Computed values

compound  space group  case  method  remark  ΔH_f [eV atom⁻¹]  experimental value
TaAuAg  P4/nmm  -  r2SCAN+SOC  doubtful: it includes the strain energy of another functional's geometry  -0.11  -
HfZr3SiC2  Cmcm  -  GGA-PBEsol  -  -0.87  -
monoclinic CsIBr  Cm  -  GGA-PBEsol  -  -1.34  -
InAlPSb  P21/m  -  HSE  doubtful: it includes the strain energy of another functional's geometry  -0.13  -
rhombohedral strontium metasilicate (SrSiO3)  R-3m  -  r²SCAN  -  -3.09  SrSiO3 (C2/c): formation enthalpy = -390.4 kcal/mol (298 K)
tetragonal CaIn2Ir4Ge4  I-42m  -  r2SCAN+D3(BJ)  -  -0.53  -
rhombohedral CaBi2S4  R-3m  -  rVV10  -  -1.02  -
monoclinic tantalum triselenide (TaSe3)  P21/m  -  rev-vdW-DF2  -  -0.67  -
rhombohedral IrPt3Sb8  R-3  -  HSE  -  -0.58  -
trigonal Y3ScC2Se2  P3m1  -  HSE  -  -1.36  -
orthorhombic BaPtZn3  Cmc21  -  HSE  doubtful: it includes the strain energy of another functional's geometry  -0.44  -
tetragonal Cs10AgAuO4Te2  I4/mmm  -  GGA-PBEsol  -  -1.05  -
rhombohedral MgPtO3  R3c  -  BEEF-vdW  doubtful: it includes the strain energy of another functional's geometry  -1.43  -
monoclinic InSbTe3  P2/m  -  MACE-MPA-0 (machine-learned potential)  doubtful: it includes the strain energy of another functional's geometry  -0.21  -
monoclinic La3Ru2Cu4  C2/m  -  vdW-DF3-opt2  doubtful: it includes the strain energy of another functional's geometry  -0.13  -
monoclinic WMo2Se3Te3  Cm  atomically thin sheet, 1 layer  PET-OMat-S+D3(BJ) (machine-learned potential)  -  -0.30  -
triclinic CaGe2O5  -  -  WC  doubtful: it includes the strain energy of another functional's geometry  -2.15  -
Sb2S2Te  R-3m  sheet, 1 layer  PBEsol+D3  -  -0.15  -
tetragonal TaAu2Cu  P4/mmm  -  r2SCAN+SOC  doubtful: it includes the strain energy of another functional's geometry  -0.08  -
monoclinic Sr3CaY2O6  Cm  -  r²SCAN  -  -3.01  -
hexagonal Sc6PtSe2  P-62m  -  GGA-PBEsol  -  -1.03  -
tetragonal Tl2CdGeSe4  I-42m  -  rMS-RPBEl  -  -0.38  -
orthorhombic vanadium disilicide (VSi2)  Fddd  -  GGA-PBEsol  doubtful: the cell's symmetry or starting geometry may have kept it from a lower structure  -0.24  VSi2 (hexagonal, P6222): formation enthalpy = -122.2 kJ/mol, or -0.4222 eV/atom (298 K)
monoclinic Li3Ag3Au5  Cm  -  r²SCAN  -  -0.33  -
Ba2SiS4  P21/m  -  r²SCAN  -  -1.91  -
Zr4NiBi2  I4/mcm  -  r2SCAN+rVV10  doubtful: it includes the strain energy of another functional's geometry  -0.45  -
hexagonal SrPtZn  P-62m  -  LDA  doubtful: it includes the strain energy of another functional's geometry  -0.60  -
tetragonal Zr4AgZn  P4/mmm  -  LDA  doubtful: it includes the strain energy of another functional's geometry  -0.13  -
orthorhombic yttrium indate  -  -  LAK  doubtful: it includes the strain energy of another functional's geometry  -2.92  -
hexagonal VCu2  P6/mmm  -  LDA  doubtful: it includes the strain energy of another functional's geometry  0.07  -
TiNi2Al  Fm-3m  -  r²SCAN  -  -0.65  -
monoclinic zirconium tritelluride (ZrTe3)  P21/m  atomically thin sheet, 1 layer  MACE-MPA-0 (machine-learned potential)  doubtful: it includes the strain energy of another functional's geometry  -0.73  -